{"formula": "rubidium guanidinate (CH₄N₃Rb)", "sg": "No. 62", "xc": "r2SCAN and r2SCAN+rVV10", "highest polar longitudinal frequency [cm-1]": 3463}
{"formula": "Ba₅As₂O₂", "sg": "No. 46", "xc": "r2SCAN and r2SCAN+rVV10", "highest polar longitudinal frequency [cm-1]": 386}
{"formula": "10H-zinc sulphide", "xc": "r²SCAN", "highest polar longitudinal frequency [cm-1]": 342, "observed": "ZnS (phase not stated): zone-centre LO phonon = 351 cm⁻¹ (Raman scattering)"}
{"formula": "C₅H₄MgN₂O₅", "sg": "No. 4", "xc": "r2SCAN and r2SCAN+rVV10", "highest polar longitudinal frequency [cm-1]": 3543}
{"formula": "BS2", "sg": "P21/c", "xc": "r2SCAN and r2SCAN+rVV10", "highest polar longitudinal frequency [cm-1]": 1017}
{"formula": "ZnInGaTeSe3", "sg": "P1", "xc": "r2SCAN and r2SCAN+rVV10", "highest polar longitudinal frequency [cm-1]": 256}
{"formula": "ordered CaTe₀.₇₅S₀.₂₅", "sg": "No. 13", "xc": "r2SCAN and r2SCAN+rVV10", "highest polar longitudinal frequency [cm-1]": 265}
{"formula": "zinc difluoride (ZnF₂)", "sg": "No. 60", "xc": "r²SCAN", "highest polar longitudinal frequency [cm-1]": 507}